First-principles data

DFT (PBE) gives Sn substituting for In in YScInN3 (Imm2) (1 in 5) a ΔE_sub of 0.88 eV. MACE-MPA-0+D3(BJ) (machine-learned potential) gives Mg2CdZnO4 (P3m1) an elastic stiffness constant C44 of 28.15 GPa, a Poisson's ratio (Hill) of 0.365, a longitudinal acoustic velocity (polycrystalline average) of 5.864 km/s, a polycrystalline transverse sound velocity of 2.700 km/s and an elastic Debye temperature θD of 385.4 K. DFT-LDA predicts that a (010)-cut slab of TiGeSi (thickness ≈ 8 Å, indices referred to the ordered cell, Sn substituted for the outermost Ge) has a vacuum work function of 4.70 eV. r2SCAN meta-GGA predicts that C substituting for N (next to 6 Nb) in TaNb3N4 (Cm) (1 in 12) has a lattice constant a of 7.700 angstrom, a length of lattice vector b of 2.957 angstrom, a c-axis lattice parameter of 7.703 angstrom, an average of the 6 shortest interatomic distances from the doping site of 2.229 angstrom and a relative change in volume per atom of 0.385 %. CHGNet 0.3.0 (machine-learned potential) predicts that CaCd₂As₂(11-20) (P-3m1) (film thickness 4.5 Å) has a surface energy per unit area of 0.28 J m-2. SevenNet-0 (machine-learned potential) predicts that Fe₃MnPtNi (P4mm) has an atomic volume of 12.1 Å³ per atom. HSE06 hybrid DFT predicts that CdZnGe₂O₆ (R3) has a calculated VBM–CBM gap of 3.75 eV. rev-vdW-DF2 predicts that a two-dimensional structure of orthorhombic germanium monosulfide (Pnma) (1 ML) has an E_f of -0.25 eV atom⁻¹.